Task: estimate the PBEsol on r2SCAN geometries result for a substitutional Al impurity at the Pd site in Pd2Si (dipalladium silicide) (P-62m, hexagonal) (lowest-energy inequivalent site) (remark: not checked against measurements).
Answer: solution energy of Al relative to bulk Al and bulk Pd 0.43 eV